First-principles data

With HISS, we obtain for the ruthenium boride Ru₂B₃ [P6₃/mmc] a density of states N(E) averaged over approximately EF ± 0.2 eV of 0.137 states/eV per atom. Calculations on AsS2 [C2/m] (+2% uniaxial strain along [010]) with DSH yield a computed energy band gap of 1.5 eV. With DFT (r2SCAN), we obtain for the cesium strontium fluoride Cs₂SrF₄ [I4/mmm] a mean atomic volume of 24 Å3/atom. Calculations on the Sr-Ni-Sn compound Sr₂Ni₆Sn [C2/m] (+1% uniaxial strain along [100], other dimensions held) with hybrid DFT (HSE06) yield a density of states N(E) averaged over approximately EF ± 0.2 eV of 0.299 states/eV per atom, a strain energy per atom of 0.620 meV atom⁻¹ and an applied uniaxial stress (σ > 0 for tension) of 1.113 GPa.